Calculated properties

The O atom (of those within 4 Å) whose 1s level changes most at an O vacancy holding one H (charge -1; with two electrons trapped on metals) in low-density amorphous InGaZnO4 (5.24 g/cm³) was studied in LAK ΔSCF on r2SCAN geometries (remark: not checked against measurements; a learned potential made the glass; without the cell's charged background, about 0.2 eV higher per unit of positive charge; some sites may ionize in a larger cell; some sites include a lasting rearrangement of the glass; most sites are probably less stable than at charge +1), where its chemical shift of the O 1s binding energy with respect to its average in the defect-free film, averaged over the 4 O atoms bound to 2 In and 2 Zn equals -0.44 eV and its O 1s ⟨ΔE_b⟩ over the 5 sites with bonds to 1 In, 1 Ga and 1 Zn (zero at the mean O binding energy of the film without defects) equals -0.38 eV.